{"formula": "HfSiC2", "sg": "P3m1", "case": "substitutional Ga impurity at the Si site (site 3 of 3), on 1 of 9 sublattice sites", "xc": "MS2", "remark": "doubtful: the moment doesn't fit the electron count, so bands are partly filled on this k-mesh", "net spin magnetic moment per cell [μ_B]": 0.724, "highest spin moment of any atom [μ_B]": 0.061}